Calculated properties

According to r²SCAN, Ho6Ni2Sn (Immm) has a L* (CIELAB colour) of 77, an a* of 2, a CIELAB b* (+ yellow, − blue) of 3 and a C* value in CIELAB color space of 3.

At the r²SCAN level, VCr2Ge (Ama2) shows a formation energy of -0.1 eV atom⁻¹.

At the r2SCAN + spin-orbit coupling level, FK (Pm-3m) shows a spin splitting of the valence band of 0.00 meV, a VB spin-splitting coefficient α of 0.00 eV Å, a magnitude of the conduction-band spin splitting of 0.00 meV and a linear spin-splitting coefficient of the conduction band of 0.00 eV Å.

At the r2SCAN+rVV10 level, Bi2PY3 (P-3m1) shows a shortest Y–P bond length of 2.89 Å and a shortest Y–Bi bond length of 3.10 Å.